Simulation summary

Ti2PdSb3 [P-4m2]
functional: r²SCAN
N(E) within ~0.2 eV of E$_{F}$: 0.627 states/eV per atom
Voigt–Reuss–Hill shear modulus: 36.05 GPa
Young's modulus (Voigt–Reuss–Hill average): 97.33 GPa
C$_{11}$: 149.6 GPa
C$_{12}$: 112.6 GPa
C$_{13}$: 71.96 GPa

Co$_{2}$Ni$_{2}$Cu$_{3}$ [#44], at 16 gigapascals
functional: optB88-vdW
N(E) within ~0.2 eV of E$_{F}$: 1.012 states/eV per atom
spin polarization near the Fermi level: -66.58 %
maximum local spin moment: 1.458 Bohr magnetons